First-principles data

MACE-MPA-0 (machine-learned potential) predicts that CuNbZrLi [Pmm2] has a Voigt–Reuss–Hill shear modulus of 24.94 GPa and a Young's modulus E in the Hill approximation of 68.29 GPa.

DFT-PBEsol gives NaCsF2 [R-3m] a Voigt–Reuss–Hill shear modulus of 13.94 GPa, a Young's modulus E in the Hill approximation of 36.17 GPa, an elastic constant C11 of 44.95 GPa, an elastic constant C12 of 24.18 GPa and an elastic constant C13 of 19.13 GPa.